When Tl2TeI6 in P2_1/c is calculated with r²SCAN+rVV10, the magnetization M is 0.00 Bohr magnetons per atom.

We ran r2SCAN on the (001) surface of KPt2B2H in P4/mmm (same orientation, cut at a different position) and found that its surface formation energy is 0.72 J m-2.

We ran r2SCAN on LaIrGe2 in Cmcm and found that its magnetization M is 0.00 Bohr magnetons per atom.

We ran r²SCAN+rVV10 on the (150) surface of CaGa in Cmcm and found that its electron work function is 2.93 eV.

We ran PBEsol on HfO2: polar orthorhombic HfO2 with 1 O, 1 Si, 1 Y and 1 H added, and 2 Hf removed, in charge state −2, structure c130b4 and found that its E − E_start is -0.49 eV.

We ran r2SCAN on NaTa(BO3)2 in R-3 and found that its formation energy from the elements is -2.74 eV/atom.

When HgCl2 in P-3m1 is calculated with HSE06+D3, the magnetization M is 0.00 Bohr magnetons per atom.

When NV⁻ in diamond at (−1, −1, +0.5)% strain is calculated with r²SCAN, the radiative decay time is 18.0 ns and the z-axis Stark dipole moment is 2.68 D.

We ran PBE on YZrRe4 in P-3m1 and found that its calculated energy gap is 0.00 eV.

When Rh5AuGa4 in P4/mmm is calculated with PBEsol, the calculated energy gap is 0.00 eV.

We ran HSE06 defect energies in mass action on aluminum-doped 4H-SiC with a doping concentration of 10^20.5 cm⁻³, grown at 2200 °C, an anion share of 1 and a hydrogen pressure of 10^−0.5 bar (remark: hydrogen from H2 or its compound with the anion, whichever gives it the lower chemical potential; in holes, at the solubility limit) and found that its doping limit in cm⁻³ (log10) is 19.38.

We ran r2SCAN on Fe6SiP2 in P-62m and found that its volume per atom is 11.4 A^3/atom.